1. In at the Σ3 (112)[1-10] symmetric tilt grain boundary in fcc Rh, one solute atom per 0.71 nm²: DFT-r2SCAN (remark: this method missed its lab check) solute binding energy at the most stable site relative to a substitutional site in bulk Rh, negative if bound -0.36 eV
2. Zn at the Rh(111)/TaN(0001) coincidence interface with Ta-terminated WC-type TaN, one solute per 1.00 nm² of interface, lattice-matched at 16:13 surface cells with a 13.9° twist, mismatch strain of 1.5% and 1.5% taken up by TaN: RPBE (remark: not checked against measurements; an idealized interface, with no sites tried inside the TaN) solute binding energy at the most stable site relative to a substitutional site in bulk Rh, negative if bound -0.16 eV
3. Cu at the coincidence interface of Rh(111) with Ti(0001), one solute atom per 1.00 nm², matched at 16:13 surface cells, rotated by 13.9°, Ti strained by 1.6% and 1.6%: DFT-PBEsol (remark: not checked against measurements; an idealized interface, with no sites tried inside the Ti; a lower structure may exist) solute binding energy at the most stable site relative to a substitutional site in bulk Rh, negative if bound -0.22 eV
4. F segregant at the coincidence interface between Rh(111) and β-Si3N4(0001), substitutional solute on the Rh sublattice at 0.2 Å from the interfacial plane, 1.56 nm² per solute, 25:3 supercell matching, rotation 30°, in-plane strain in Si3N4 of 2% and 2%: DFT-r2SCAN (remark: not checked against measurements; an idealized interface, with no sites tried inside the Si3N4) E_seg relative to a substitutional site in bulk Rh (negative if bound) -3.27 eV
5. Ge at the Rh/α-Al2O3 coincidence phase boundary, (111) plane of Rh against the Al-terminated (0001) plane of α-Al2O3, one solute per 0.75 nm² of interface, lattice-matched at 3:1 surface cells with a 30° twist, mismatch strain of -2.2% and -2.2% taken up by Al2O3: DFT-r2SCAN (remark: not checked against measurements; an idealized interface, with no sites tried inside the Al2O3; the cell's two interfaces act on each other across the thin layer; the host has moments that may be an artifact) solute binding energy at the most stable site relative to a substitutional site in bulk Rh, negative if bound -0.35 eV
6. Rh(111)/bcc Ta(110) CSL heterointerface containing Mg, areal solute density 1/0.75 nm⁻², commensurate 6:5 surface cells, θ = 19.5°, ε(Ta) = -0.4%, -2.4%: RPBE (remark: not checked against measurements; an idealized interface, with no sites tried inside the Ta) solute binding energy at the most stable site relative to a substitutional site in bulk Rh, negative if bound -0.16 eV
7. titanium at the coincidence-lattice interface between Rh(111) and the N-terminated (000-1) face of wurtzite-structure AlN, one solute per 0.75 nm² of interface, lattice-matched at 4:3 surface cells with a 30° twist, mismatch strain of -0.1% and -0.1% taken up by AlN: RPBE (remark: not checked against measurements; an idealized interface, with no sites tried inside the AlN) solute binding energy at the most stable site relative to a substitutional site in bulk Rh, negative if bound -0.88 eV
8. Rh(111)/Ru(0001) (coherent interface, interfacial solute: Co), areal solute density 1/0.75 nm⁻², commensurate 1:1 surface cells, θ = 0°, ε(Ru) = -0.6%, -0.6%: DFT-r2SCAN (remark: not checked against measurements; an idealized interface, with no sites tried inside the Ru) solute binding energy at the most stable site relative to a substitutional site in bulk Rh, negative if bound 0.03 eV
9. Zn segregant at the N-terminated Rh(111)/TiN(111) coincidence interface, one solute per 1.00 nm² of interface, lattice-matched at 16:13 surface cells with a 13.9° twist, mismatch strain of -0.4% and -0.4% taken up by TiN: DFT-PBEsol (remark: not checked against measurements; an idealized interface, with no sites tried inside the TiN) solute binding energy at the most stable site relative to a substitutional site in bulk Rh, negative if bound -0.39 eV